Simulation summary

* Sc2BiP (R-3m): r²SCAN product of resistivity and electron mean free path along the least favourable axis 44.2 ×10⁻¹⁶ Ω m²
* Ba2Y3S6 (C2/m): r2SCAN+rVV10 product of resistivity and electron mean free path along the least favourable axis 46.2 ×10⁻¹⁶ Ω m²
* BiS2Ti (No. 156): r2SCAN+rVV10 product of resistivity and electron mean free path along the least favourable axis 17.3 ×10⁻¹⁶ Ω m²
* CoFe3P4 (No. 6): r²SCAN product of resistivity and electron mean free path along the least favourable axis 44.7 ×10⁻¹⁶ Ω m², transport spin polarization 2 %